Computed values

Calculations on Ge2SSeTe2 in P2 with DFT (r2SCAN) (remark: doubtful: it includes the strain energy of another functional's geometry) yield an enthalpy of formation of -0.18 eV per atom.

Calculations on IrPtNi2Al4 in I4mm with TM (remark: doubtful: it includes the strain energy of another functional's geometry) yield an enthalpy of formation of -0.76 eV per atom.

Calculations on TiZrSe6 in P-1 with HSE06+D3(BJ) yield an enthalpy of formation of -1.11 eV per atom.

Calculations on ZrGa6 in Fm-3m with DFT-LDA yield an enthalpy of formation of -0.26 eV per atom.

Calculations on NbMo2Se4Te2 in P3m1 with rev-vdW-DF2 yield an enthalpy of formation of -0.54 eV per atom.

With PET-OMat-S (machine-learned potential), we obtain for HfCuLa3Se7 in P6_3 an enthalpy of formation of -1.60 eV per atom.

With DFT (PBEsol), we obtain for Ir2Bi5O12 in C2/m an enthalpy of formation of -1.15 eV per atom.

Calculations on ThNaKCl6 in Cm with hybrid DFT (HSE06) (remark: doubtful: it includes the strain energy of another functional's geometry) yield an enthalpy of formation of -2.18 eV per atom.

With N12, we obtain for CuInSe in R-3m an enthalpy of formation of 0.09 eV per atom.

With MS2, we obtain for PtBaP6 in C2/m (remark: doubtful: it includes the strain energy of another functional's geometry) an enthalpy of formation of -0.47 eV per atom.

Calculations on BaLuCuS3 in Cmcm with PET-OMAD-S (machine-learned potential) yield an enthalpy of formation of -1.67 eV per atom.

With DFT (PBEsol), we obtain for ScSiO in R-3m an enthalpy of formation of -2.15 eV per atom.

With MS-PBEl, we obtain for Sn2C3 in Imma (remark: doubtful: it includes the strain energy of another functional's geometry) an enthalpy of formation of 0.99 eV per atom.

Calculations on MgS in P3m1 with PET-OMAD-S (machine-learned potential) yield an enthalpy of formation of -1.42 eV per atom. As measured, MgS (Fm-3m) has a formation enthalpy of -347 kJ/mol (298 K).

Calculations on Au7W in Fm-3m with PET-OMat-S (machine-learned potential) yield an enthalpy of formation of 0.33 eV per atom.

With DFT (PBEsol), we obtain for Co4PdNi in P-6m2 an enthalpy of formation of 0.06 eV per atom.

With SevenNet-l3i5 (machine-learned potential), we obtain for CoFe in R-3m an enthalpy of formation of -0.11 eV per atom.

With DFT-LDA, we obtain for Cs2BeSi in Cmcm (remark: doubtful: it includes the strain energy of another functional's geometry) an enthalpy of formation of 0.12 eV per atom.

With PET-OMat-S (machine-learned potential), we obtain for Cd8SeS3Te4 in C2 an enthalpy of formation of -0.54 eV per atom.

With vdW-DF, we obtain for PdSr2CaO5 in Immm (remark: doubtful: it includes the strain energy of another functional's geometry) an enthalpy of formation of -2.27 eV per atom.

With AM05, we obtain for MoSrSe3 in Pm-3m an enthalpy of formation of -0.69 eV per atom.

Calculations on Cu3Au4Co in Pmmm with DFT (r2SCAN) yield an enthalpy of formation of 0.03 eV per atom.

With DFT (PBEsol), we obtain for SrB6 in Pm-3m an enthalpy of formation of -0.45 eV per atom. When it is measured, the formation enthalpy is -50.4 kcal/mol (298 K).

With DFT (PBEsol), we obtain for YPo in P6_3/mmc an enthalpy of formation of -0.98 eV per atom.

With RPA@r2SCAN, we obtain for PdTe in P6_3mc an enthalpy of formation of -0.05 eV per atom. As measured, PdTe (P63/mmc) has a formation enthalpy of -9 kcal/mol (298 K).

Calculations on VGaBa2O6 in Fm-3m with DFT (PBEsol) yield an enthalpy of formation of -2.62 eV per atom.

Calculations on Al3Lu2P3S3 in Pmm2 with AM05 (remark: doubtful: it includes the strain energy of another functional's geometry) yield an enthalpy of formation of -0.97 eV per atom.

With MACE-MPA-0 (machine-learned potential), we obtain for AlY8Sb3Te4 in R-3m an enthalpy of formation of -1.18 eV per atom.

With DFT (PBEsol), we obtain for NiFe3 in R-3m an enthalpy of formation of 0.03 eV per atom.

Calculations on Ga5N2As3 in R3m with AM05 (remark: doubtful: it includes the strain energy of another functional's geometry) yield an enthalpy of formation of -0.15 eV per atom.

Calculations on Hf2TiPd4As4 in Pm with OFR2 (remark: doubtful: it includes the strain energy of another functional's geometry) yield an enthalpy of formation of -0.79 eV per atom.

Calculations on BeSnPb3Te5 in R3m with MACE-MPA-0 (machine-learned potential) yield an enthalpy of formation of -0.24 eV per atom.